Computed values

An O atom (neighbours Ga at 1.88 Å (which has 4 O), In at 2.12 Å (5 O), In at 2.18 Å (5 O); 2.89 Å from the defect) at an O vacancy (charge +2; the missing O was bonded to 3 In; nearest metals In at 2.3 Å, In at 2.4 Å, In at 3.0 Å, Ga at 3.5 Å and In at 3.6 Å) in InGaZnO4 in a low-density amorphous state at 5.53 g/cm³ was studied in LAK on r2SCAN geometries (remark: such values missed their lab check; a learned potential made the glass; includes a lasting rearrangement of the glass; the sign means little, as η is near 1), where its ¹⁷O QCC (C_Q) equals -4.04 MHz and its EFG asymmetry parameter η equals 0.98.